Simulation summary

Calculations on KLiF₂ (P4/mmm) with PBEsol (remark: doubtful: the cell and its end members may not have kept one structure) yield a LiF–KF mixing energy (Fm-3m endmembers as reference) of 276.8 meV/atom.
Calculations on K3LiF4 (Pm-3m) with LDA (remark: doubtful: the cell and its end members may not have kept one structure) yield a LiF–KF mixing energy (Fm-3m endmembers as reference) of 173.7 meV/atom.
With optB88-vdW, we obtain for KLi₃F₄ (Pm-3m) (remark: doubtful: the cell and its end members may not have kept one structure) a LiF–KF mixing energy (Fm-3m endmembers as reference) of 310.2 meV/atom.